{"formula": "hydroxylated MgO(111) surface with 13.1 bridging OH groups per nm²", "case": "Mg atom (in HMgO; bonded to O, and to 3 O of the surface) of the adsorbed product of the step O-Mg(C5H5)* + H2O → O-Mg(OH)* + CpH (earlier: MgCp2 binds at O-H and loses Cp as CpH), θ = 1.09 nm⁻²", "xc": "r²SCAN on r²SCAN+rVV10 geometries", "remark": "the product may have lower forms", "Bader charge of Mg (ground state) [e]": 1.65, "Bader charge of Mg (with the core hole, counting its charge) [e]": 2.26, "adsorbate's gain of Bader electrons with the core hole (which overstates the charge transfer)": 0.27}
{"formula": "clean amorphous InGaZnO4 surface", "case": "Mg atom (bonded to 2 C, and to 2 O of the surface) of intact adsorbed MgCp2, θ = 0.86 nm⁻²", "xc": "r²SCAN on r²SCAN+rVV10 geometries", "remark": "one small patch, and a learned potential made the glass; partly dissociated, with a bond stretched by over 18%; at best metastable, as a reacted form is lower", "Bader charge of Mg (ground state) [e]": 1.66, "Bader charge of Mg (with the core hole, counting its charge) [e]": 2.12, "adsorbate's gain of Bader electrons with the core hole (which overstates the charge transfer)": 0.25}
{"formula": "baddeleyite (zirconium(IV) oxide)", "case": "Mg replacing Zr neighboring a missing O atom, charge 0, on the O site with 3 Zr at 2.05 to 2.16 Å, atom: Mg with 6 O at 2.03 to 2.28 Å, part of the defect", "xc": "r2SCAN meta-GGA", "Bader charge of Mg (ground state) [e]": 1.70}
{"formula": "titanium disilicide (TiSi2)", "sg": "Fddd, orthorhombic", "case": "Mg diffusing interstitially, cell setting with a < b < c", "xc": "r2SCAN meta-GGA", "Bader charge of Mg (in the lowest state) [e]": 1.54, "magnetic moment of Mg (in the lowest state) [μB]": 0.0, "relaxation volume (in the lowest state) [Å³]": 25.7, "shortest Mg-Si distance (in the lowest state) [Å]": 2.58, "shortest Mg-Ti distance (in the lowest state) [Å]": 2.71}
{"formula": "cobalt disilicide (CoSi2)", "sg": "Fm-3m, cubic", "case": "Mg diffusing interstitially", "xc": "r2SCAN meta-GGA", "Bader charge of Mg (at the transition state) [e]": 1.63, "magnetic moment of Mg (at the transition state) [μB]": 0.0, "relaxation volume (at the transition state) [Å³]": 18.8, "shortest Mg-Si distance (at the transition state) [Å]": 2.46, "shortest Mg-Co distance (at the transition state) [Å]": 2.59}
{"formula": "gaseous bis(N,N'-diisopropylacetamidinato)magnesium (Mg(iPr-amd)2)", "case": "Mg atom (bonded to 4 N), isolated-molecule calculation", "xc": "r²SCAN on r²SCAN+rVV10 geometries", "Bader charge of Mg (ground state) [e]": 1.65, "Bader charge of Mg (with the core hole, counting its charge) [e]": 2.19}
{"formula": "alpha-quartz silicon(IV) oxide", "case": "Mg replacing Si neighboring Sn replacing Si, charge -2, atom: Mg with 4 O at 1.87 to 1.93 Å, part of the defect", "xc": "r2SCAN meta-GGA", "Bader charge of Mg (ground state) [e]": 1.66}
{"formula": "excess Mg atom in non-crystalline Cu50Ta50", "case": "relaxation started from the biggest holes in the network, averaged over sites", "xc": "r2SCAN meta-GGA", "remark": "a learned potential made the glass", "Bader charge of Mg (at rest) [e]": 1.56, "Bader volume of Mg (at rest) [Å³]": 5.3, "magnetic moment of Mg (at rest) [μB]": 0.0, "distance from Mg to its nearest atom (at rest) [Å]": 2.48}
{"formula": "hexagonal gallium mononitride", "case": "F replacing N neighboring Mg replacing Ga, charge +1, atom: Mg with 3 N at 1.99 to 2.01 Å and 1 F at 2.05 Å, part of the defect", "xc": "r2SCAN meta-GGA", "Bader charge of Mg (ground state) [e]": 1.63}
{"formula": "an extra Mg atom in amorphous Al3O3N", "case": "charge +2, mean over cells", "xc": "r2SCAN meta-GGA", "remark": "a learned potential made the glass", "Bader charge of Mg (at the transition state of migration) [e]": 1.74, "net spin moment (at the transition state of migration) [μB]": 0, "distance from Mg to its nearest atom (at the transition state of migration) [Å]": 1.94, "strain energy of the glass (at the transition state of migration) [eV]": 3.70}
{"formula": "GaP", "sg": "F-43m", "case": "Mg on Ga's site at the coherent twin boundary on (111), a rotation twin, charge -1", "xc": "r²SCAN (VASP)", "Bader charge of Mg (on the site nearest the fault plane) [e]": 1.6, "shortest Mg-P distance (on the site nearest the fault plane) [Å]": 2.465, "displacement of Mg off its site (on the site nearest the fault plane) [Å]": 0.01, "Bader charge of Mg (far from the fault) [e]": 1.6, "shortest Mg-P distance (far from the fault) [Å]": 2.461, "displacement of Mg off its site (far from the fault) [Å]": 0.01}
{"formula": "hydroxylated monoclinic HfO2 (-111) facet with 2.3 terminal OH and 2.3 μ-OH groups per nm²", "case": "Mg atom (bonded to 6 C, and to 2 O of the surface) of intact adsorbed MgCp2, θ = 0.76 nm⁻²", "xc": "r²SCAN on r²SCAN+rVV10 geometries", "remark": "partly dissociated, with a bond stretched by over 18%", "Bader charge of Mg (ground state) [e]": 1.68, "Bader charge of Mg (with the core hole, counting its charge) [e]": 2.15, "adsorbate's gain of Bader electrons with the core hole (which overstates the charge transfer)": 0.21}
{"formula": "HfZrO4", "sg": "Pc", "case": "Mg on Hf's site next to interstitial H, polar orthorhombic phase, Hf and Zr in alternate (001) planes, charge -1, atom: Mg with 7 O at 2.06 to 2.43 Å, part of the defect", "xc": "r2SCAN meta-GGA", "Bader charge of Mg (ground state) [e]": 1.71}
{"formula": "single Mg adatom on suspended graphene with a six-atom vacancy formed by removing one hexagonal ring", "case": "adatom at its binding site", "xc": "r²SCAN+rVV10", "Bader charge of Mg [e]": 1.61, "Hirshfeld moment of Mg [μB]": 0.00, "net spin moment [μB]": 0, "shortest Mg-C distance [Å]": 2.13}
{"formula": "WSi2", "sg": "I4/mmm", "case": "Mg migration by the vacancy mechanism, on Si's site, paired with a vacancy of Si", "xc": "r2SCAN meta-GGA", "Bader charge of Mg (in the lowest state) [e]": 1.58, "magnetic moment of Mg (in the lowest state) [μB]": 0.0, "relaxation volume (in the lowest state) [Å³]": 3.0, "shortest Mg-Si distance (in the lowest state) [Å]": 2.56, "shortest Mg-W distance (in the lowest state) [Å]": 2.62}
{"formula": "single Mg interstitial in amorphous sp² BN", "case": "charge state 0, averaged over cells", "xc": "r2SCAN meta-GGA", "remark": "the glass is a bond-switching model", "Bader charge of Mg (at the transition state of migration) [e]": 1.72, "net spin moment (at the transition state of migration) [μB]": 0, "distance from Mg to its nearest atom (at the transition state of migration) [Å]": 1.95, "strain energy of the glass (at the transition state of migration) [eV]": 2.78}